Ge(100)-(2×1), with one OH and one H on each dimer, and every OH on the same side of the row, after replacing 1.6 OH per nm² by F, reaction OH(surface) + HF(g) → F(surface) + H2O(g), 1.28 nm² cell; r2SCAN+rVV10 (remark: this method missed its lab check on metals); mean reaction energy (from zero up to this coverage): -0.29 eV; mean reaction energy (from 0.8 per nm² up to this coverage): -0.28 eV
F-covered Ag(100) at a coverage of 24.1 F atoms/nm², starting from the clean surface, reaction F(g) → F(surface), 1.33 nm² cell; r2SCAN+rVV10 (remark: this method missed its lab check; a rebuilt layer, which a real surface needn't reach); mean reaction energy (from zero up to this coverage): -3.50 eV
initially bare rutile TiO2(110), after replacing 3.5 O per nm² by S, reaction O(surface) + H2S(g) → S(surface) + H2O(g), 1.15 nm² cell; RPBE//r2SCAN+rVV10 (remark: not checked against measurements; sensitive to the slab's thickness); mean reaction energy (from zero up to this coverage): 0.79 eV; mean reaction energy (from 2.6 per nm² up to this coverage): 0.66 eV
bare ZrN(100) following hydrogen adsorption, 4.8 × 10¹⁴ cm⁻² H added, reaction 1/2 H2(g) → H(surface), 0.84 nm² cell; rev-vdW-DF2//r2SCAN+rVV10 (remark: not checked against measurements; a rebuilt layer, which a real surface needn't reach); mean reaction energy (from zero up to this coverage): 0.01 eV; mean reaction energy (from 2.4 per nm² up to this coverage): 0.05 eV
initially bare tetragonal SrTiO3(001), SrO-ended, after replacing 2.5 O per nm² by S, reaction O(surface) + H2S(g) → S(surface) + H2O(g), 1.21 nm² cell; r2SCAN+rVV10 (remark: not checked against measurements); mean reaction energy (from zero up to this coverage): -1.12 eV; mean reaction energy (from 0.8 per nm² up to this coverage): -1.00 eV
initially bare GaN(10-10), after adsorbing 8.1 F per nm², reaction F(g) → F(surface), 0.99 nm² cell; rev-vdW-DF2//r2SCAN+rVV10 (remark: not checked against measurements; a rebuilt layer, which a real surface needn't reach); mean reaction energy (from zero up to this coverage): -4.54 eV
initially bare Ir(100), after adsorbing 20.4 Cl per nm², reaction Cl(g) → Cl(surface), 1.18 nm² cell; RPBE//r2SCAN+rVV10 (remark: r2SCAN+rVV10 missed its lab check; a rebuilt layer, which a real surface needn't reach; r2SCAN+rVV10's magnetism here may be an artefact); mean reaction energy (from zero up to this coverage): -1.93 eV
I-covered Ru(0001) at a coverage of 4.0 I atoms/nm², starting from the clean surface, reaction HI(g) → I(surface) + 1/2 H2(g), 0.76 nm² cell; rev-vdW-DF2//r2SCAN+rVV10 (remark: r2SCAN+rVV10 missed its lab check); mean reaction energy (from zero up to this coverage): -2.49 eV